## bare (1̄11) surface of monoclinic HfO₂, band of the Mo-Cl stretch of Cl bonded to Mo (one mode per cell) at the reacting site after the step MoCl5 → MoCl4* + Cl*, supercell cross-section 1.3 nm²
DFT-PBEsol results
remark: such values missed their lab check in r2SCAN+rVV10; the product may have lower forms
harm. freq.: 419 cm-1

## hydroxylated (101) face of α-cristobalite SiO₂ with 4.9 OH nm⁻² present as single silanols, band of the rock of CH3 bonded to Al (mixed with the motion of the slab's own bonds; antisymmetric Al-O stretch of O bonded to two Al and C; the lower in wavenumber of 2 such; 6 modes per cell) at the reacting site after the step O-SiMe3* + [AlMe2(OiPr)]2 → O-Al2Me3(OiPr)2* + SiMe4 (earlier: SiMe3(NMe2) binds at O-H and loses NMe2 as HNMe2), supercell cross-section 1.6 nm²
r²SCAN+rVV10 results
remark: such values missed their lab check in r2SCAN+rVV10; the product may have lower forms; less sure, as it couples to atoms that were held
lowest harmonic normal-mode frequency within the band: 600 cm-1
harmonic wavenumber of the highest mode in the band: 666 cm-1
ω_harm for an E-field along the surface normal: 612 cm-1
harmonic frequency ω as probed by a surface-parallel IR field: 656 cm-1

## amorphous In-Ga-Zn-O (In:Ga:Zn = 2:3:1), metal with a share of the trapped electrons at interstitial H (charge -1; with two electrons trapped on metals)
LAK on r²SCAN geometries results
remark: such values missed their lab check; a learned potential made the glass; some sites may ionize in a larger cell; some sites include a lasting rearrangement of the glass; most sites are probably less stable than at charge +1
arithmetic mean of the unsigned ⁶⁷Zn quadrupole couplings C_Q (eQV_zz/h) at 4 such zinc sites: 15.7 MHz
⁶⁷Zn C_Q magnitude (min of 4 Zn sites): 9.2 MHz
⁶⁷Zn NMR quadrupolar coupling magnitude abs(C_Q), highest of 4 Zn sites: 23.7 MHz
spread (1 s.d.) in the absolute value of the nuclear quadrupole coupling constant C_Q of ⁶⁷Zn among 4 sites where the atom is zinc: 6.1 MHz

## the third transition state in the aqueous oxidation of the Ge-Ge bond of GeH(GeH3)(OH)-GeH3 (a cluster model of germanium) by H2SO5, 3 further explicit waters, etchant at 1 mol/L, its parts already together, multistep oxidation; at this point: 2 Ge-O bonds form, Ge-Ge breaks and O-O breaks
ωB97M-V/SMD//B3LYP-D4 results
remark: probably too high, as this functional overestimates saddles with a long O-O bond
WBI of the Ge–Ge bond to the leaving group: 0.71
IAO charge on the central Ge atom: 0.60 e
IAO-derived partial atomic charge on the Ge being displaced: 0.34 e
Wiberg bond index of the forming Ge–O bond: 0.05

## amorphous Ga-Zn-O (Ga:Zn = 1:2) containing one interstitial O₂ molecule, site bordering a void, where at charge 0 it is a triplet O₂ molecule with two O–Zn bonds, 2.46 Å and 2.36 Å
DFT-r2SCAN results
remark: a learned potential made the glass; not checked against measurements, and a related check on crystals missed; one site in one model
effective electron correlation energy (U): 0.49 eV

## sapphire (Al₂O₃), substitutional As on the Al site (As(Al)), spin-polarized, total moment 1 μB at charge state -3 and 0 μB at charge state -4, not the lowest-energy structure but a metastable one at charge state -4
DFT-HSE06 results
remark: one charge is never the lowest (negative U); an unsure charge correction
configuration coordinate displacement ΔQ for the -3/-4 transition: 3.04 amu^½ Å
largest single-atom relaxation between charge states -3 and -4: 0.23 angstrom

## Ba₄Hf₃O₁₀ in the Ruddlesden-Popper structure, (001) film at -2% biaxial strain, space group Cmce, the ideal Ruddlesden-Popper cell's axes a ≤ b, single domain at 0 K and fixed strain
DFT-PBEsol results
remark: not checked against measurements
large-signal ε_r (E ⊥ film plane, ±1 MV/cm): 28.7
out-of-plane polarization change ΔP_⊥ under an applied field of 1 MV/cm: 2.45 μC/cm²
ESD (1 MV/cm, field normal to film): 1.23 J/cm³

## a-In-Ga-O (cation ratio In:Ga = 1:1), O atom (bonded to 2 In and 2 Ga at 1.88 to 2.36 Å), quenched structure 6, no defects
DFT-r2SCAN results
remark: such values missed their lab check; a learned potential made the glass
¹⁷O quadrupolar coupling constant C_Q: 2.94 MHz
asymmetry parameter η of the electric field gradient tensor: 0.33

## ZrSi₂ in Cmcm, substitutional Sc on the Zr site (Sc(Zr)), element-rich limits at μ_i = μ_i(pure element) or where a vacancy formation energy reaches zero, other compounds neglected
optB86b-vdW on r²SCAN geometries results
remark: not checked against measurements
dissolution energy of Sc from bulk Sc (Zr-rich): 0.09 eV
dissolution energy of Sc from bulk Sc (Si-rich): -1.92 eV

## W(100) slab, initially bare, with F surface coverage of 30.0 atoms per square nanometre, reaction F(g) → F(surface), 0.80 nm^2 surface supercell
rev-vdW-DF2//r²SCAN+rVV10 results
remark: r2SCAN+rVV10 missed its lab check; a rebuilt layer, which a real surface needn't reach; r2SCAN+rVV10's magnetism here may be an artefact
coverage-averaged reaction energy, 0 → this coverage: -4.77 eV

## the reaction RhCl(CO)2* + H* → Rh(CO)2* + HCl* on Rh(100)
RPBE//rev-vdW-DF2 results
remark: close to its periodic image, so may depend on the cell's size; the path's real top is probably higher; only an estimate, as no saddle converged; a reactant or product has no intact minimum
ΔE‡ from the separately adsorbed reactants: 1.41 eV

## a-In-Zn-O (cation ratio In:Zn = 2:1), In atom (bonded to 5 O; 2.57 Å from the defect) at an O vacancy holding one H (charge +1; as H on metal; the missing O was bonded to 2 In and 1 Zn; nearest metals Zn at 1.8 Å, In at 2.1 Å, In at 2.6 Å, In at 3.7 Å and Zn at 3.8 Å)
DFT-r2SCAN results
remark: not checked against measurements; a learned potential made the glass; includes a lasting rearrangement of the glass; without the cell's charged background, about 0.2 eV higher per unit of positive charge; with the core hole its sign may differ
initial-state In 1s binding energy relative to the average for indium in the defect-free film: 0.42 eV
initial-state ΔBE(In 1s) vs. the same atom without the defect: 0.48 eV

## the reaction NH2N* → NH2* + N* on Ir(100)
rev-vdW-DF2 results
remark: this method missed its lab check
E_a from the adsorbed reactant: 0.56 eV

## hydroxylated ZnO(101̄0) surface of wurtzite with 3.0 terminal OH, 3.0 bridging OH and 3.0 H₂O molecules per nm², Si atom (in ClH2Si; bonded to 2 H and Cl, and to O of the surface) of the adsorbed product of the step O-H* + SiH2Cl2 → O-SiH2Cl* + HCl, θ = 0.75 nm⁻²
r²SCAN ΔSCF on r²SCAN+rVV10 geometries results
remark: not checked against measurements; the product may have lower forms
Si 2p3/2 XPS chemical shift vs. Si bonded to 2 H and 2 Cl in SiH₂Cl₂ vapor: -2.32 eV
Si 2p3/2 initial-state CLS (vs. Si bonded to 2 H and 2 Cl in gas-phase SiH₂Cl₂): -1.31 eV
Si 2p3/2 XPS shift, final-state part (ref. Si bonded to 2 H and 2 Cl in SiH₂Cl₂ gas): -1.01 eV

## substitutional P at the Al site of the Σ5 (210)[001] symmetric tilt grain boundary in CsCl-type NiAl, solute swapped for an Al atom 3.5 Å from the plane of the boundary, one per 0.73 nm² of boundary area
DFT-r2SCAN results
remark: not checked against measurements
impurity segregation energy with respect to a substitutional lattice site in bulk NiAl (negative if bound): -0.30 eV

## Zr(NEtMe)4 adsorbed on hydroxylated rutile SnO2(110), with 4.7 terminal OH and 4.7 bridging OH per nm², coverage 0.58 per nm², intact
RPBE-D3//r²SCAN+rVV10 results
remark: not checked against measurements; the gap nearly closes, so it's sensitive to the cell and method; depends on the slab's thickness; at best metastable, as a reacted form is lower in r2SCAN+rVV10
adsorption energy (negative if bound): -1.17 eV

## AlN, Ti–Zn complex (Ti(Al)–Zn(Al)), charge +1, spin 1/2, about Cs symmetry, nucleus: Al with 4 N at 1.87 to 1.90 Å, 1.9 Å from the atom with the most spin, mean of 2 alike
DD-PBE0 on HSE06 geometries results
remark: the isotropic part lacks core polarization
isotropic hyperfine parameter a for ²⁷Al: -23.5 MHz
axial part b of the aluminum-27 hyperfine interaction (A∥ = A_iso + 2b): 0.92 MHz

## bismuth cluster of 5 atoms on Ru(0001) precovered with a complete H layer in fcc threefold hollows, most stable configuration found, no reaction with the surface
r²SCAN+rVV10 results
remark: this method missed its lab check; includes the adatoms' reaction with the surface's H; a larger cell may hold a lower, longer shape
binding energy per atom relative to isolated adatoms (positive = bound): -0.33 eV
energy cost of splitting off one atom as an isolated adatom: -0.98 eV

## amorphous In-Ga-Zn-O (In:Ga:Zn = 10:1:1), O atom (of a hydroxyl; neighbours In at 2.13 Å (which has 5 O), In at 2.16 Å (6 O); H at 0.986 Å; 0.99 Å from the defect) at interstitial H (charge -1; as a hydroxyl; nearest metals In at 2.4 Å, In at 2.5 Å, In at 2.7 Å, In at 2.9 Å and Ga at 3.2 Å)
HSE06 ΔSCF on r²SCAN geometries results
remark: a learned potential made the glass; it may ionize in a larger cell; metals trap two of the electrons, and in HSE06 such forms are almost never as stable as charge +1; includes a lasting rearrangement of the glass; without the cell's charged background, about 0.2 eV higher per unit of positive charge
O 1s binding energy relative to the average for oxygen in the defect-free film: 0.90 eV

## zinc-blende SiGe in F-43m, P on Ge's site next to a vacancy of Si, an ordered alloy, net spin 2 μB at charge -1 and 1 μB at charge -2
DFT-HSE06 results
remark: the spin is unsure; such values missed their lab check
photoluminescence linewidth at 0 K for recombination of a valence-band hole with the defect in charge state -2: 0.11 eV

## short-circuited ZrB₂(0001)/Pca2_1-Hf₀.₅Zr₀.₅O₂(001)/ZrB₂(0001) heterostructure with each electrode terminated by its B plane, 8 cation layers thick, ordered alloy, AlB₂-type ZrB₂ strained to match the film, abrupt interfaces, single domain, polarization relative to cubic fluorite
PBEsol on r²SCAN+rVV10 geometries results
remark: not checked against measurements
out-of-plane E-field in the film (negative if depolarizing): 4.3 MV/cm

## HfSiO₄ in the amorphous state, reaction Si-O + CH3OH → Si-OCH3 + H-O of one molecule with one Si-O bond, in the product structure for one 1.6 Å bond of the attacked SiO4 unit, selected for low transition-state energy, the leaving O bridging 2 Si at an angle of 130°
r²SCAN+rVV10 results
remark: a learned potential made the glass; the molecule splits at another bond first; the attacked bond doesn't fully break
r(Si_attacked–O_leaving): 1.87 angstrom
distance of the molecule's oxygen atom from the attacked silicon atom: 1.63 angstrom
separation of the migrating hydrogen from the molecule-derived oxygen: 2.85 angstrom
d(O_leaving–H_transferred): 1.00 angstrom

## zinc-blende ZnS, substitutional Sc on the Zn site (Sc(Zn)), ground-state configuration in each charge state
DFT-HSE06 results
remark: not checked against measurements
algebraically smallest eigenvalue of P_ij, the elastic dipole tensor, in the 0 charge state (positive if the crystal expands): 5.2 eV
median of the three elastic dipole tensor eigenvalues for the defect with charge 0 (positive when the crystal tends to expand): 5.2 eV
highest principal component of the elastic dipole tensor, P_max (charge state 0, positive for expansion of the host): 6.3 eV

## reaction 2 MoF5(g) + 10/3 (CH3)3CNH2(g) → Mo2N(s) + 10/3 CH3C(CH2)CH3(g) + 7/6 N2(g) + 10 HF(g)
rev-vdW-DF2 results
remark: this method missed its lab check, putting depositions too far uphill
ZPE-uncorrected reaction energy (electronic energies only): 5.23 eV
free energy change of the reaction at 200 °C, 1 bar of each gas: -1.44 eV
free energy change of the reaction at 300 °C, 1 bar of each gas: -2.68 eV
free energy change of the reaction at 400 °C, 1 bar of each gas: -3.93 eV